r2SCAN gives an O atom (bonded to 2 In and 1 Ga; 3.14 Å from the defect) at an O vacancy (charge 0; the missing O was bonded to 3 In; nearest metals In at 1.7 Å, In at 1.9 Å, In at 2.0 Å, In at 3.6 Å and Zn at 3.7 Å) in amorphous In-Ga-Zn oxide (In:Ga:Zn = 3:1:1) (remark: such values missed their lab check; a learned potential made the glass) a ¹⁷O quadrupolar coupling constant C_Q of 4.62 MHz and an asymmetry ηQ of the quadrupole coupling tensor of 0.69.

LAK on r²SCAN geometries gives an O atom (bonded to 2 In and 1 Ga; 2.70 Å from the defect) at an O vacancy with one H 5.5 Å away (charge +1; as H on metal; the missing O was bonded to 1 In and 2 Ga; the metals nearest to the vacant site are Ga at 1.8 Å, Ga at 2.1 Å, In at 2.3 Å, Ga at 2.8 Å and Ga at 3.3 Å) in amorphous In-Ga-Zn oxide (In:Ga:Zn = 2:3:1) (remark: such values missed their lab check; a learned potential made the glass) a ¹⁷O quadrupolar coupling constant C_Q of 3.95 MHz.

HSE06 on r²SCAN geometries predicts that an O atom (bonded to 1 Ga and 2 Zn at 1.85 to 1.92 Å) (the higher in coupling of 2 such) in amorphous InGaZnO_x (In/Ga/Zn molar ratio 1/3/6) (undefected host, quenched structure no. 6) (remark: such values missed their lab check; a learned potential made the glass) has a ¹⁷O quadrupolar coupling constant C_Q of 5.68 MHz.

HSE06 on r²SCAN geometries gives an O atom (bonded to 3 In and 1 Zn; 3.51 Å from the defect) at interstitial H (charge +1; as a hydroxyl; nearest metals Zn at 2.5 Å, In at 2.8 Å, In at 2.9 Å, In at 3.0 Å and In at 3.0 Å) in amorphous InGaZnO_x (In/Ga/Zn molar ratio 10/1/1) (remark: such values missed their lab check; a learned potential made the glass; the structure isn't a minimum in HSE06; includes a lasting rearrangement of the glass) a ¹⁷O quadrupolar coupling constant C_Q of 3.55 MHz.